| Compound | Space group | Theory | Remark | Result |
|---|---|---|---|---|
| intermetallic UPt2In | Fm-3m | DFT (r2SCAN) | not the ground state | electronic DOS in a window of about ±0.2 eV centered on the Fermi energy 1.273 states/eV per atom; Fermi-surface average of v_F 3.045 10⁵ m/s; spin polarization near the Fermi level 58.84 %; maximum local spin moment 2.161 μ_B |
| Ag2CdS2 (silver cadmium sulfide) | P21/c | DFT (r2SCAN) | doubtful | reciprocal of the direction-averaged inverse hole effective mass 0.248 m₀ |